Simulation summary

According to r2SCAN, an In atom (neighbours O at 2.10, 2.21, 2.27, 2.27, 2.27 and 2.43 Å; H at 2.31 Å; nearest metal Zn at 3.01 Å; 2.31 Å from the defect) at an O vacancy holding one H (charge 0; as H on metal; the missing O was bonded to 2 In and 1 Zn; nearest metals In at 1.8 Å, In at 1.9 Å, Zn at 2.2 Å, Zn at 2.5 Å and In at 3.5 Å) in low-density a-InGaZnO₄ (ρ = 5.24 g/cm³) (remark: not checked against measurements; a learned potential made the glass; this method's Ga and In couplings were 30 to 70% too small in two measured radicals; the isotropic part lacks core polarization; this form is never the stable one in HSE06) has an isotropic part of the ¹¹⁵In hyperfine tensor of 173 MHz, a ¹¹⁵In A-tensor principal value (smallest by absolute value) of 170 MHz, a middle eigenvalue of the In-115 hyperfine matrix (ordered by magnitude) of 170 MHz and a ¹¹⁵In A-tensor principal value (largest by absolute value) of 179 MHz.